Calculated properties

1. non-polar orthorhombic Hf0.5Zr0.5O2 (space group Pbcn) co-doped with 12.5 cat.% Y and 12.5 cat.% Ta, zero stress, one Hf12Zr12Y4Ta4O64 special quasirandom structure (SQS): HSE06 on r2SCAN+rVV10 geometries (remark: not checked against measurements) shift of the highest occupied level from its position in the polar Pca2_1 phase, using anion alignment -0.31 eV, conduction-band offset relative to the polar Pca21 phase (anion-aligned) 0.28 eV
2. tetragonal P42/nmc phase of ZrO2 in which silicon replaces 12.5% of the cations and fills consecutive cation planes normal to the polar phase's a axis one at a time, unstrained Zr28Si4O64 supercell: HSE06 on r2SCAN+rVV10 geometries (remark: not checked against measurements; the tetragonal cell is distorted, and is tetragonal only on average) shift of the highest occupied level from its position in the polar Pca2_1 phase, using anion alignment -0.16 eV, conduction-band offset relative to the polar Pca21 phase (anion-aligned) 0.23 eV
3. non-polar orthorhombic (Pbcn) HfO2 with Bi on 6.25% of the cation sites and compensating vacancies on 1.56% of the O sites, stress-free, one quasi-random Hf30Bi2O63 cell: HSE06 on r2SCAN+rVV10 geometries (remark: not checked against measurements) shift of the highest occupied level from its position in the polar Pca2_1 phase, using anion alignment -0.29 eV, conduction-band offset relative to the polar Pca21 phase (anion-aligned) 0.23 eV
4. antipolar orthorhombic HfO2 (space group Pbca) in which lanthanum and scandium substitute for 6.25% and 6.25% of the cations, respectively, and 3.12% of the oxygen sites are left empty to compensate, zero stress, one Hf28La2Sc2O62 special quasirandom structure (SQS): HSE06 on r2SCAN+rVV10 geometries (remark: not checked against measurements) shift of the highest occupied level from its position in the polar Pca2_1 phase, using anion alignment -0.09 eV, conduction-band offset relative to the polar Pca21 phase (anion-aligned) 0.04 eV